Calculated properties

Task: estimate the DD-r2SCAN result for P on N's site in wurtzite AlN (P63mc) (net spin 0 μB at charge +4 and 1 μB at charge +3) (remark: it has rearranged away from the named sites; the same atoms are lower as another defect; a lower electronic state was found; an unsure charge correction; such values missed their lab check).
Answer: Eem for electron capture at q = +4 (vertical, if radiative) 3.43 eV and E_abs for hole photoemission to the valence band from q = +4 (vertical) 3.22 eV

Q: What does HISS give for Pd on Zr's site in monoclinic ZrO2 (P21/c) (net spin 1 μB at charge +1 and 0 μB at charge 0) (remark: the same atoms are lower as another defect; such values missed their lab check)?
A: The Eem for electron capture at q = +1 (vertical, if radiative) is 3.81 eV.

Q: What does DD-r2SCAN give for Mn on Si's site in 3C-SiC (F-43m) (net spin 3 μB at charge 0 and 4 μB at charge -1) (remark: such values missed their lab check)?
A: The Eem for electron capture at q = 0 (vertical, if radiative) is 0.49 eV, the vertical optical transition energy for electron ionization at q = -1 is 1.16 eV, the vertical optical emission energy, defect to valence band, charge -1 before capture is 1.44 eV and the E_abs for hole photoemission to the valence band from q = 0 (vertical) is 2.11 eV.

Q: What does DD-r2SCAN give for Mg on the Ga site next to a Ga vacancy defect in hexagonal GaN (total spin moment of 2 μB in the -2 charge state and 1 μB in the -3 charge state) (remark: the pair isn't bound at some charges; such values missed their lab check)?
A: The Eem for electron capture at q = -2 (vertical, if radiative) is 0.53 eV, the vertical optical transition energy for electron ionization at q = -3 is 1.82 eV, the vertical optical emission energy, defect to valence band, charge -3 before capture is 1.87 eV and the E_abs for hole photoemission to the valence band from q = -2 (vertical) is 3.16 eV.

Q: What does HSE06 give for Ir on the In site in bixbyite In₂O₃ (In site with 6 O ligands, mean bond length 2.18 Å, net spin moment 2 μB when the charge is +2 and 1 μB when it is +1) (remark: such energies were too low in their lab check)?
A: The Eem for electron capture at q = +2 (vertical, if radiative) is 0.64 eV and the vertical optical transition energy for electron ionization at q = +1 is 2.16 eV.

Q: What does HISS give for Be on the Al site in alpha-Al₂O₃ (R3̄c) (total spin moment of 1 μB in the 0 charge state and 0 μB in the -1 charge state) (remark: such values missed their lab check)?
A: The Eem for electron capture at q = 0 (vertical, if radiative) is 6.04 eV, the vertical optical transition energy for electron ionization at q = -1 is 9.29 eV, the vertical optical emission energy, defect to valence band, charge -1 before capture is 0.16 eV and the E_abs for hole photoemission to the valence band from q = 0 (vertical) is 3.41 eV.

Task: estimate the HISS result for a vacancy of O next to a vacancy of O in HfZrO4 (Pc) (on the O site with 2 Hf + 1 Zr neighbours at a mean 2.11 Å and the O site with 2 Hf + 2 Zr neighbours at a mean 2.19 Å, net spin 0 μB at charge +2 and 1 μB at charge +1) (remark: a lower electronic state was found; the host also self-traps holes; such values missed their lab check).
Answer: vertical optical emission energy, defect to valence band, charge +1 before capture 3.19 eV and E_abs for hole photoemission to the valence band from q = +2 (vertical) 5.77 eV

Task: estimate the DD-r2SCAN result for Ca on the Ga site in β-Ga₂O₃ (Ga site with 6 O ligands, mean bond length 2.00 Å, net spin moment 1 μB when the charge is 0 and 0 μB when it is -1) (remark: such values missed their lab check).
Answer: Eem for electron capture at q = 0 (vertical, if radiative) 2.53 eV and vertical optical transition energy for electron ionization at q = -1 5.19 eV

Task: estimate the DD-r2SCAN result for Au on Si's site next to N on Si's site in diamond cubic Si (Fd-3m) (net spin 2 μB at charge 0 and 1 μB at charge -1) (remark: the spin is unsure; such values missed their lab check).
Answer: Eem for electron capture at q = 0 (vertical, if radiative) 0.27 eV, vertical optical transition energy for electron ionization at q = -1 0.58 eV, vertical optical emission energy, defect to valence band, charge -1 before capture 0.57 eV and E_abs for hole photoemission to the valence band from q = 0 (vertical) 0.88 eV

Task: estimate the HSE06 result for Tc on a lattice site in cubic diamond (C) (total spin moment of 1 μB in the 0 charge state and 0 μB in the -1 charge state) (remark: such energies were too low in their lab check).
Answer: Eem for electron capture at q = 0 (vertical, if radiative) 2.29 eV, vertical optical transition energy for electron ionization at q = -1 2.35 eV, vertical optical emission energy, defect to valence band, charge -1 before capture 2.94 eV and E_abs for hole photoemission to the valence band from q = 0 (vertical) 3.01 eV

Task: estimate the HISS result for N on the O site in A-type La₂O₃ (total spin moment of 1 μB in the +2 charge state and 0 μB in the +1 charge state) (remark: one charge is never the lowest (negative U); such values missed their lab check).
Answer: Eem for electron capture at q = +2 (vertical, if radiative) 1.92 eV and vertical optical transition energy for electron ionization at q = +1 4.59 eV

Q: What does HISS give for Mn on Ti's site in anatase TiO2 (I41/amd) (net spin 2 μB at charge +1 and 3 μB at charge 0) (remark: the same atoms are lower as another defect; the spin is unsure; may be a broken-symmetry spin state; such values missed their lab check)?
A: The Eem for electron capture at q = +1 (vertical, if radiative) is 1.67 eV.